First-principles data

1. LaRu₂Ga₂ [I4/mmm]: PBEsol density of states within about 0.4 eV of the Fermi level 0.844 states/eV per atom
2. Ca₂AgPdZn [C2/c]: PBEsol density of states within about 0.4 eV of the Fermi level 0.488 states/eV per atom, energy of mixing from Ca2Pd2Zn and Ca2Ag2Zn in the Immm structure 4.511 meV/atom